rhombohedral Ge3ZnS4 [R-3m, #166] by PET-MAD-S 1.6 (machine-learned potential) -> lowest optical phonon at the zone centre (negative if imaginary) -117.3 cm⁻¹